Calculated properties

r²SCAN predicts that a hexagonal Sc-Ag-Zn compound ScAg₃Zn₂(101̄0) slab (P6₃/mmc, No. 194) (film thickness 7.7 Å) has a work function of 4.20 eV.
r²SCAN+rVV10 predicts that Se substituting for O (site 1 of 2) in rhombohedral barium rhodium oxide BaRh₄O₈ (R3̄m, No. 166) (1 out of 16) has a substitution energy of 1.14 eV.
GGA-PBEsol predicts that tetragonal Mg-Pt-In compound MgPt₂In (I4/mmm, No. 139) has an elastic Debye temperature of 283.0 K.
r²SCAN predicts that Si substituting for C in rhombohedral Ni₃C (1 out of 8) has a density of states within about 0.4 eV of the Fermi level of 0.573 states/eV per atom.
LDA+U predicts that a trigonal barium manganese platinum oxide BaMnPtO₆(112̄0) slab (P312, No. 149) (film thickness 7.7 Å) has a largest spin moment on one atom of 2.915 μB.
GGA-PBEsol gives a monoclinic thallium indium fluoride TlInF₃(110) slab (C2/m, No. 12) (film thickness 12.5 Å) an ionization energy of 5.93 eV.
HSE gives a (001) film of FeCo6Ni2 (about 10 Å thick (on the ordered crystal's own axes), with Pt for the outermost Co) a density of states within about 0.2 eV of the Fermi level of 0.343 states/eV per atom, a spin polarisation near the Fermi level of -34.05 % and a largest spin moment on one atom of 3.299 μB.
r²SCAN+rVV10 predicts that trigonal Nb₂MoSe₂Te₄ (P3m1, No. 156) has a lattice constant a of 3.539 Å and a lattice constant c of 21.32 Å.
HSE gives a (001)-cut slab of potassium manganese oxide KMnO₄ (thickness t ≈ 11 Å) a calculated smallest direct gap of 3.234 eV.
r²SCAN+rVV10 gives a tetragonal titanium nickel silicide TiNiSi₂(100) slab (P4/nmm, No. 129) (film thickness 10.7 Å) a surface energy of 2.41 J/m2.
SOGGA11 predicts that orthorhombic Ti-Sn-Pb compound Ti₁₂Sn₃Pb (Imm2, No. 44) has a density of states within about 0.4 eV of the Fermi level of 1.192 states/eV per atom.
evGW@r²SCAN gives Tl substituting for In in monoclinic indium gallium aluminum phosphide InGaAlP₃ (P2₁, No. 4) (1 out of 8) a calculated widest gap near the Fermi level of 2.171 eV and a calculated gap between filled and empty levels of 2.171 eV.
rVV10 predicts that a freestanding sheet of monoclinic HfVSe₃Te (Cm, No. 8) (1-layer slab) has a net magnetic moment of 0.22 μB/atom.
MS1 predicts that Ge substituting for Mo in alpha-MoO3 (Pnma) (25% Ge) has a net spin moment of the cell of 2 μB and a largest spin moment on one atom of 0.840 μB.
GGA-PBEsol predicts that a (010)-cut slab of Ga₂PAs (thickness ≈ 14 Å, indexed as {11-20} in the underlying hexagonal cell) has an ionization energy of 4.87 eV.
r²SCAN gives Hg substituting for Al in orthorhombic Ga₃AlN₂P₂ (Amm2, No. 38) (1 out of 4) (remark: doubtful) a net spin moment of the cell of 0.189 μB and a largest spin moment on one atom of 0.024 μB.
DFT-LDA predicts that a neutral missing Ga atom in rhombohedral Sc-Rh-Zn-Ga compound Sc₄RhZnGa₂ (R3̄m, No. 166) (32-atom supercell) has a density of states within about 0.4 eV of the Fermi level of 0.646 states/eV per atom.
r²SCAN predicts that a tetragonal Rb₂HgGeSe₄(001) slab (I4̄2m, No. 121) (film thickness 17.3 Å) has a mean distance to the nearest neighbour of 2.670 Å, a distance between the film's outermost nuclei of 17.03 Å and a shortest distance between two atoms of 2.329 Å.
r²SCAN gives an orthorhombic Ca-Mg-Ni-In compound CaMgNi₂In₄(010) slab (Amm2, No. 38) (film thickness 4.2 Å) a work function of 3.44 eV.
DFT-LDA gives monoclinic AuPS₂ (Pm, No. 6) a mean electron effective mass of 0.54 m_e.
r²SCAN+SOC gives rhombohedral Ga₃B₂P₃Sb₂ (R3m, No. 160) (remark: doubtful: it includes the strain energy of another functional's geometry) a formation energy of -0.03 eV/atom.
GAM gives a neutral native Si interstitial in rhombohedral Ge₁₁Si (R3, No. 146) (48-atom supercell, Si-rich conditions) (remark: doubtful: it includes the strain energy of another functional's geometry) a formation energy of 3.65 eV.
r²SCAN predicts that a neutral Se-on-Te antisite defect in rhombohedral Pb₄SSe₂Te (R3m, No. 160) (32-atom supercell) has a mean outward shift of the defect site's first shell of neighbours of -0.087 Å and a largest shift of a host atom of 0.158 Å.
GGA-PBEsol gives a neutral Cu vacancy in CaCuBi (Pnma) (24-atom cell) (remark: doubtful: the result may have an error that comes from the set-up or the analysis) a mean outward shift of the defect site's first shell of neighbours of -0.074 Å.